DFT results

β-Si3N4(0001) terminated with 6.0 NH2 and 6.0 NH groups per nm², reaction N-H* + N-Al(NH2)2* → (N)2Al(NH2)* + NH3 (condensation; following N-H* + AlMe3 → N-AlMe2* + CH4 and then N-AlMe2* + NH3 → N-AlMe(NH2)* + CH4 and then N-AlMe(NH2)* + NH3 → N-Al(NH2)2* + CH4; the grafted Al is bonded to one N and two NH2 of the surface), 1.50 nm² cell
functional: r2SCAN+rVV10
highest occupied level of the slab relative to the vacuum level before the reaction: -4.43 eV
vacuum-aligned lowest empty level of the slab before the surface reaction: -0.80 eV
surface-normal dipole of the simulation cell at the TS minus that of the surface before reaction (positive outwards): 0.31 e Å

Si(100)-(2×1), with one H on each dimer atom, etch step (*Si)2(*SiH)Si• + CCl4(g) → (*Si)2(*SiH)SiCl + CCl3(g) (the dangling bond taking Cl from CCl4), 1.18 nm² cell
functional: r2SCAN+rVV10
remark: its k-points omit Γ, so the gap may be too wide
highest occupied level of the slab relative to the vacuum level before reaction: -5.10 eV
LUMO level of the slab before the etch step (E_vac = 0): -3.97 eV
vacuum-referenced energy of the slab's highest occupied state after reaction and desorption of any volatile product: -5.45 eV
vacuum-aligned lowest unoccupied level of the product slab, free of gaseous products: -3.78 eV

amorphous SiO2 terminated with free OH groups at 1.4 per nm², etch step (*O)3Si(OH) + H2O(g) + H2O(g) → (*O)2Si(OH)2 + *OH + H2O(g) (H2O breaking the Si-O back bond, with a second H2O as the proton's relay), at the Si that starts bonded to O at 1.62, O at 1.64, O at 1.64 and O at 1.66 Å, whose 1.66 Å bond breaks, 1.45 nm² cell
functional: r2SCAN+rVV10
remark: one patch of a glass that a learned potential made; one site of one small amorphous model; the surface is metastable, as it has a lower form
highest occupied level of the slab relative to the vacuum level before reaction: -8.00 eV
LUMO level of the slab before the etch step (E_vac = 0): -2.22 eV
out-of-plane dipole change per cell at the transition state (relative to the surface before reaction, positive outwards): -0.09 e Å